Simulation summary

indium fluoride (InF2) (C2/m)
functional: r2SCAN meta-GGA
mean on-site force constant Φii of In: 191 N/m
mean on-site force constant Φii of F: 95 N/m

NH4VO(PO4)·H2O (P21)
functional: r2SCAN+U+rVV10
mean on-site force constant Φii of N: 1022 N/m
mean on-site force constant Φii of H: 256 N/m
mean on-site force constant Φii of V: 549 N/m
mean on-site force constant Φii of P: 999 N/m
mean on-site force constant Φii of O: 373 N/m

cesium zinc oxide (Cs2Zn3O4) (Ibam)
functional: r2SCAN meta-GGA
mean on-site force constant Φii of Cs: 52 N/m
mean on-site force constant Φii of Zn: 171 N/m
mean on-site force constant Φii of O: 143 N/m

TiMnPtAl (F-43m)
functional: r2SCAN meta-GGA
mean on-site force constant Φii of Ti: 215 N/m
mean on-site force constant Φii of Mn: 186 N/m
mean on-site force constant Φii of Pt: 234 N/m
mean on-site force constant Φii of Al: 161 N/m

KZn4SbO7 (P63mc)
functional: r2SCAN meta-GGA
mean on-site force constant Φii of K: 32 N/m
mean on-site force constant Φii of Zn: 196 N/m
mean on-site force constant Φii of Sb: 521 N/m
mean on-site force constant Φii of O: 215 N/m

molybdenum phosphide (MoP) (P-6m2)
functional: r2SCAN meta-GGA
mean on-site force constant Φii of Mo: 317 N/m
mean on-site force constant Φii of P: 240 N/m

CdVO3Cl (Pnma)
functional: r2SCAN meta-GGA
mean on-site force constant Φii of Cd: 111 N/m
mean on-site force constant Φii of V: 669 N/m
mean on-site force constant Φii of O: 252 N/m
mean on-site force constant Φii of Cl: 64 N/m

C8H20Cu3N2O14P4 (P-1)
functional: r2SCAN+rVV10
mean on-site force constant Φii of N: 894 N/m
mean on-site force constant Φii of H: 232 N/m
mean on-site force constant Φii of Cu: 229 N/m
mean on-site force constant Φii of C: 779 N/m
mean on-site force constant Φii of P: 933 N/m
mean on-site force constant Φii of O: 356 N/m